Computed values

ordered W₀.₅Mo₀.₅SeS (P3m1) by LDA (VWN) (remark: doubtful: it includes the strain energy of another functional's geometry) -> ΔE_mix vs. P6̄m2 WMoSe₄ and P6̄m2 WMoS₄ 4.364 meV/atom